Crystal	Symmetry	Functional	Spontaneous magnetization [T]
rhombohedral CeK3Cl6	R-3, #148	r²SCAN+U	0.033